Calculated properties

At the TASK level, an N vacancy near the interface of Si3N4 on the polar faces of Al0.25Ga0.75N (3.9 Å into the Al0.25Ga0.75N from interface 1, the metal face, (0001), of Al0.25Ga0.75N against Si3N4) (remark: one site in one model; the same calculation in HSE06 missed its lab check) shows a transition level above valence band of Al0.25Ga0.75N (+3/+1) of 0.11 eV, a transition level above valence band of Al0.25Ga0.75N (+1/0) of 2.58 eV and a transition level above valence band of Al0.25Ga0.75N (0/-1) of 2.87 eV.

According to DFT-HSE06, V_Si near the interface of SiO₂ on strain-relaxed Si₀.₅Ge₀.₅(001) (1.8 Å into the Si0.5Ge0.5 from interface 2, at a site bonded to 1 Ge + 1 O + 2 Si) (remark: one site in one model; the defect moves or rebonds away from this site; includes a wider rearrangement of the stack; not converged with the cell's size; this method missed its lab check) has an effective correlation energy U (charge +1) of 0.34 eV and an effective correlation energy U (charge 0) of 0.22 eV.

According to r2SCAN+rVV10, the band of the Si-Cl stretch of Cl bonded to Si (mixed with the Ru-Si stretch of Si bonded to three Cl and Ru; one mode per cell) at the reacting site after the step SiCl4 → SiCl3* + Cl* on bare ruthenium (0001) substrate (cell area 1.0 nm²) (remark: the product may have lower forms) has a mean length of the stretching bonds of 2.057 Å, a Cartesian force constant between the bond's two atoms (along the bond) of 14.0 eV/Å² and a share of the named motion in the band of 78 %.

According to DD-PBE0 on HSE06 geometries, the tantalum interstitial (Taᵢ) in 4H-carborundum [P6₃mc, hexagonal] (4H polytype, charge +2, spin 1/2, about Cs symmetry, nucleus: Ta with 6 C at 2.03 to 2.50 Å and 5 Si at 2.26 to 2.51 Å, part of the defect and with the most spin) (remark: transition-metal guests' couplings missed their lab check; the orbital term is left out, and may be large; the isotropic part lacks core polarization) has an axial ¹⁸¹Ta hyperfine coupling b (A∥ = a + 2b) of -34.0 MHz.

At the DFT-HSE06 level, a hydrogen–zinc defect pair (Hᵢ–Zn_Ga) in β-gallium sesquioxide [C2/m, monoclinic] (Ga site, CN = 4 (O), d_avg = 1.84 Å, M = 1 μB (q = +1), 0 μB (q = 0)) shows a transition level above valence band (+1/0) of 0.67 eV and a transition level below conduction band (+1/0) of 3.54 eV.

At the DFT-r2SCAN level, an Ir atom dissolved interstitially in amorphous GeSe₂ (charge state 0, averaged over the lowest-energy site in each cell) (remark: a learned potential made the glass; the guest binds to a flaw of the glass in some cells) shows a Bader charge of Ir of -0.08 e and a net spin moment of 1 μB.

According to RPBE on rescaled rev-vdW-DF2 geometries, Pd occupying a single Si vacancy 3.1 Å below the δ-Ni₂Si(100) surface with Ni termination (axis convention b < a < c) (remark: the same calculation in rev-vdW-DF2 missed its lab check on pure metals; a whole plane shifted sideways, so it may depend on the slab's size) has a segregation energy (from the like site 3.5 Å deep, negative if this site is favored) of -0.03 eV.

At the r2SCAN on r2SCAN+rVV10 geometries level, a free-standing (010) slab of nonpolar orthorhombic (Pbcn) ZrO₂ with 6 cation layers (top and bottom surfaces each with 1 H₂O added per 26 Å², Miller indices of the 5.0 × 5.6 × 5.2 Å cell) (remark: not checked against measurements) shows an energy of the crystal that it was cut from relative to the bulk monoclinic (P21/c) phase of 125.9 meV per cation.

According to rev-vdW-DF2, SiH3 adsorbed on Si-terminated C54-TiSi2(111) precovered with 3.9 (Cp) per nm² (surface cell area 1.82 nm²) (remark: the surface itself rearranges; the layer has a lower arrangement that the search missed) has a net Bader charge on the adsorbate of -0.58 e, a work function change on adsorption of -0.03 eV and a highest harmonic wavenumber of the adsorbate of 2132 cm-1.

According to RPBE, orthorhombic Rh₂Si (rhodium silicide) [Pnma, orthorhombic] (structure type Co₂Si, lattice parameters b < a < c, [100] tensile test under uniaxial stress conditions) (remark: the same calculation in r2SCAN missed its lab check) has an ideal tensile strength (first peak of the true stress) of 11.1 GPa.

At the r2SCAN+rVV10 level, the reaction Zr* + 4 F* + 2 HNMe2(g) → Zr vacancy + ZrF2(NMe2)2(g) + 2 HF(g) at a top Zr atom (originally bonded to 6 F) on amorphous ZrF₄ (1.39 nm² surface cell) (remark: this method missed its lab check on which materials etch; one site of one small amorphous model) shows an overall reaction energy per atom removed of 5.29 eV.

At the HISS level, (V_O + F) near the interface of monolayer MoS₂ with an overlying amorphous SiO₂ film (1.8 angstroms inside the SiO₂ (amorphous) from interface 1) (remark: one site in one model; shallow levels aren't counted; includes a wider rearrangement of the stack) shows a stable charge with the Fermi level at the VBM of monolayer MoS2 of 1 e and a stable charge with the Fermi level at the CBM of monolayer MoS2 of 0.00 e.